hydroxylated MgO(111), with 13.1 bridging OH per nm², surface O atom (bonded to H and 3 Mg, and to Al of the adsorbate; donating 2 H bonds to O; 0.3 Å above the adsorbate-free surface's top heavy atom) beside intact adsorbed AlMe2Cl, coverage 1.09 per nm²
functional: PBEsol ΔSCF on r²SCAN+rVV10 geometries
remark: its lab check passed, but had no case like this
core-level O 1s binding energy (from the vacuum level of the adsorbate-free surface, calibrated to one measured line): 534.96 eV
core-level O 1s binding-energy shift (relative to the substrate's own line): 2.60 eV

di-sec-butylamine adsorbed on α-cristobalite SiO2(101) with 4.9 single silanols per nm², coverage 0.61 per nm², intact
functional: HSE06-D3//r²SCAN+rVV10
remark: the same calculation in r2SCAN+rVV10 missed its lab check
adsorption energy (negative if bound): -1.12 eV

Mo(110)-(2×1) with 0.5 ML of O in threefold hollow sites, surface Mo atom (bonded to H, O and 10 Mo, and to S of the adsorbate; 1.1 Å below the adsorbate-free surface's top heavy atom) beside reacted BuSH (split into C4H9S (on Mo) and H (on Mo)), coverage 0.89 per nm²
functional: r²SCAN on r²SCAN+rVV10 geometries
remark: other products may be lower
Bader charge of Mo (ground state): 0.66 e
Bader charge of Mo (with the core hole, counting its charge): 0.19 e

amorphous-phase In2O3, In atom (bonded to 5 O; 2.61 Å from the defect) at an O vacancy (charge +2; the missing O was bonded to 3 In; nearest metals In at 2.2 Å, In at 2.4 Å, In at 2.6 Å, In at 3.2 Å and In at 3.6 Å)
functional: DFT (r2SCAN)
remark: not checked against measurements; a learned potential made the glass; without the cell's charged background, about 0.2 eV higher per unit of positive charge; with the core hole its sign may differ
initial-state In 1s binding-energy shift (relative to its element's mean in the defect-free film): 0.10 eV
initial-state In 1s binding-energy shift (relative to the same atom without the defect): 0.44 eV

bare Ru(0001) surface, reaction Ru(tmm)(CO)3 → Ru(tmm)(CO)2* + CO* (Ru(tmm)(CO)3 = tricarbonyl(trimethylenemethane)ruthenium) at a full inhibitor layer of 2,2,6,6-tetramethyl-3,5-heptanedione (enol) (bound by Hthd → C11H19O2* + ½ H2; 1.9 per nm²), less one molecule per cell,, 1.57 nm² cell
functional: rev-vdW-DF2//r²SCAN+rVV10
remark: not checked against measurements; the inhibitors move aside, over an unknown barrier
transition-state energy (relative to the separated reactants): -3.37 eV
shift of the transition-state energy by the inhibitor (inhibited less uninhibited surface, each at its best site): -0.03 eV
reaction energy (from the separated reactants to the adsorbed products): -3.67 eV

amorphous InGaZnO4 of low density (5.24 g/cm³), O atom (bonded to 2 In and 1 Ga; 2.81 Å from the defect) at interstitial H (charge -1; as H on metal; nearest metals In at 1.8 Å, Zn at 2.7 Å, Zn at 2.7 Å, Ga at 2.9 Å and Ga at 3.3 Å)
functional: HSE06 on r²SCAN geometries
remark: such values missed their lab check; a learned potential made the glass; usually not the lowest form at this charge
quadrupole coupling C_Q of ¹⁷O: 5.73 MHz

Si(110), with one H on each top Si atom, etch step (*Si)(*SiH)SiF2 + HCl(g) → (*SiH)SiClF2 + *SiH (HCl breaking the Si-Si back bond; once the site has reacted with 1 HF), 1.25 nm² cell
functional: RPBE//r²SCAN+rVV10
remark: r2SCAN+rVV10 missed its lab check on barriers
activation barrier (from the adsorbed state): 2.08 eV
transition-state energy (relative to the separated reactants): 2.10 eV
reverse barrier: 3.39 eV

3C-SiC (F-43m), Er on C's site
functional: r²SCAN with HSE06 band edges
remark: an unsure finite-size correction; this method missed its lab check; 4f levels left out
transition level above valence band (+4/+3): 0.36 eV
transition level below conduction band (+4/+3): 1.86 eV
transition level above valence band (+3/+2): 1.09 eV
transition level below conduction band (+3/+2): 1.14 eV

ionizing electron–Fe(OH)2 collision in the gas phase that yields the Fe(OH) cation, a neutral OH fragment and 2 free electrons
functional: CCSD(T)//ωB97X-D3(BJ)
remark: not checked against measurements
thermochemical threshold energy at 0 K: 12.29 eV

Mo3Si (Pm-3n), O trapped at a vacancy of Si, O next to 4 Mo, one Mo atom moved from its own site to a site of Si
functional: DFT (r2SCAN)
remark: not checked against measurements
binding energy of interstitial O to the vacancy (positive if they attract, without zero-point energy): 2.20 eV
binding energy of interstitial O to the vacancy (positive if they attract, with zero-point energy): 2.22 eV

an isolated pair of neutral Hf and Re atoms, lowest electronic state found, the interaction energy over the bare nuclei's repulsion
functional: scalar-relativistic r²SCAN
remark: not checked against measurements; lacks spin-orbit coupling, which matters here
screening function (1.8 Å apart): -9.42e-06
screening function (2 Å apart): -7.82e-05

gaseous YCl3(CO)⁺, doublet, cation of: carbonyltrichloroyttrium
functional: ωB97X-D3(BJ)
largest Cl-Y-Cl angle: 123 degrees

Hf0.5Zr0.5O2, o-phase, Pbca, antipolar, clamped to the polar phase's (111) plane at -2% biaxial strain, in its own lowest orientation, one quasi-random Hf16Zr16O64 cell
functional: DFT-PBEsol
remark: not checked against measurements
shortest edge of the pseudocubic cell: 4.978 Å
middle edge of the pseudocubic cell: 5.024 Å
longest edge of the pseudocubic cell: 5.194 Å

hydroxylated monoclinic HfO2(-111) surface (2.3 terminal OH/nm², 2.3 bridging OH/nm²), Hf atom (in HHfI2O; bonded to O and 2 I, and to 3 O of the surface) of the adsorbed product of the step O-HfI3* + H2O → O-HfI2(OH)* + HI (earlier: HfI4 binds at O-H and loses I as HI), coverage 0.76 per nm²
functional: PBEsol ΔSCF on r²SCAN+rVV10 geometries
remark: its lab check passed, but had no case like this; its calibration, in a metal, may not carry over; the product may have lower forms; less sure for a transition metal in a compound
core-level Hf 4f7/2 binding energy (from the vacuum level of the adsorbate-free surface, calibrated to one measured line): 21.48 eV

a free-standing (101) film of 8 cation layers cut from polar orthorhombic (Pca21) ZrO2, polar axis c, at +3% biaxial strain, bare
functional: r²SCAN+rVV10
remark: not checked against measurements; it may have no barrier to the lower form; only metastable
mean bond length in cation layer 7 (counted from the polarization's positive face): 2.101 Å
mean bond length in cation layer 8 (counted from the polarization's positive face): 2.048 Å

single tin solute atom on a substitutional site 4.6 Å below the (111) surface of platinum
functional: r²SCAN+rVV10 on rescaled rev-vdW-DF2 geometries
remark: the same calculation in rev-vdW-DF2 missed its lab check on pure metals
substitution energy (Sn taken from solid α-Sn, Pt returned to solid Pt): -1.50 eV

W in place of one Ir atom 1.8 Å below the Ir(100) surface
functional: RPBE on rescaled rev-vdW-DF2 geometries
remark: the same calculation in rev-vdW-DF2 missed its lab check on pure metals; the real surface reconstructs, unlike this one
substitution energy (W taken from solid W, Ir returned to solid Ir): -1.43 eV
segregation energy (from the like site 3.8 Å deep, negative if this site is favored): -0.50 eV

gas-phase reaction NH3 + SiCl(OSiH3)3 → HCl + Si(NH2)(OSiH3)3, second reactant: a molecular model of a chloride; surface modeled: silica
functional: r²SCAN-D4//ωB97X-D3(BJ)
remark: not checked against measurements
reaction enthalpy at 298 K: 31.8 kJ/mol

gas-phase ligand-exchange reaction TiF4 + AlH(CH3)2 → TiHF3 + Al(CH3)2F
functional: collision-limit rate theory on ωB97M-V//ωB97X-D3(BJ)
remark: not checked against measurements; no saddle was found, and the real rate may be far lower
log10 of an upper bound on the rate constant in cm³ molecule⁻¹ s⁻¹ (100 °C, high-pressure limit): -9.5
log10 of an upper bound on the rate constant in cm³ molecule⁻¹ s⁻¹ (200 °C, high-pressure limit): -9.4
log10 of an upper bound on the rate constant in cm³ molecule⁻¹ s⁻¹ (300 °C, high-pressure limit): -9.4
log10 of an upper bound on the rate constant in cm³ molecule⁻¹ s⁻¹ (400 °C, high-pressure limit): -9.4

O on Se's site in free-standing monolayer GeSe (puckered)
functional: r²SCAN+rVV10+SOC
remark: an unsure charge correction; such values missed their lab check
transition level above valence band (+2/0): -0.83 eV
transition level below conduction band (+2/0): 2.40 eV
transition level relative to the vacuum level (+2/0): -5.80 eV
transition level above valence band (0/-2): 1.66 eV
transition level below conduction band (0/-2): -0.10 eV
transition level relative to the vacuum level (0/-2): -3.31 eV

a-InGaO (In:Ga = 2:1), O atom (neighbours Ga at 1.91 Å (which has 4 O), Ga at 1.95 Å (6 O), In at 2.15 Å (4 O); 2.25 Å from the defect) at an O vacancy holding one H (charge +1; as H on metal; the missing O was bonded to 2 In and 1 Ga; nearest metals Ga at 1.9 Å, In at 2.0 Å, In at 2.1 Å, Ga at 3.4 Å and In at 3.6 Å)
functional: HSE06 on r²SCAN geometries
remark: such values missed their lab check; a learned potential made the glass
quadrupole coupling C_Q of ¹⁷O: 4.76 MHz
field-gradient asymmetry η: 0.28

W at the S site of a free-standing 2H-phase Janus WSSe monolayer
functional: dielectric-dependent range-separated hybrid r²SCAN
remark: such values missed their lab check
transition level above valence band (0/-1): 2.09 eV
transition level below conduction band (0/-1): 0.68 eV
transition level relative to the vacuum level (0/-1): -4.03 eV

sliding parallel H-MoTe2 bilayer (initial stacking AbA BcB, final stacking AbA CaC), at -1% biaxial strain, sites lettered from the bottom, anions in capitals
functional: rev-vdW-DF2
remark: the same calculation in r2SCAN+rVV10 missed its lab check; sensitive to the choice of valence shells
width of a shear domain wall (Frenkel-Kontorova model): 3.44 nm

AlCl adlayer on the Cu(111) surface, 0.9 nm² cell
functional: r²SCAN+rVV10//rev-vdW-DF2
remark: not checked against measurements; lies above a mixture of thinner and denser layers in rev-vdW-DF2
mean adsorption energy per adsorbate (negative if bound) (3.3 per nm²): -2.74 eV
mean adsorption energy per adsorbate (negative if bound) (4.4 per nm²): -2.73 eV
mean adsorption energy per adsorbate (negative if bound) (7.8 per nm²): -2.81 eV